Simulation summary

Calculations on an extra barium atom in porous organosilicate glass (SiCOH) with a 2:3 methyl-to-Si ratio (q = +2, average of the lowest-energy sites of the cells) with DFT-r2SCAN (remark: this method missed its lab check; the glass is a bond-switching model) yield a distance from Ba to its nearest atom of 2.74 Å.